Calculated properties

GGA-PBEsol predicts that SrTiO3 (perovskite, 8 f.u. cell, 6 Hf in place of Ti) (SQS, no configurational averaging, zero stress, space group: P21, pseudocubic axes: a ≤ b ≤ c) (remark: the same calculation in PBEsol on the r2SCAN+rVV10 structure missed its lab check) has an optical permittivity along a of 4.78, an optical permittivity along b of 4.80 and an optical permittivity along c of 4.65.